Calculated properties

crystal; symmetry; case; functional; remark; result
monoclinic Tl2Fr2I3Br; Pm; -; DFT-r2SCAN; -; "average distance d_avg from Br to the 6 nearest atoms 3.608 Å; average distance d_avg from I to the 6 nearest atoms 3.729 Å"
CaBi2O6; P-31m; +1% biaxial strain in the (0001) plane, other dimensions held; BLYP+D3(BJ); doubtful: it relaxed to a cell whose proportions differ from the given one's by over 8%; calculated band-gap energy 0.22 eV
rhombohedral GaCdAsS; R3m; -; HSE12; -; calculated band-gap energy 1.70 eV
Sr2AlNbO6; Fm-3m; -; r²SCAN+rVV10; -; cell volume per atom 11.7 Å3/atom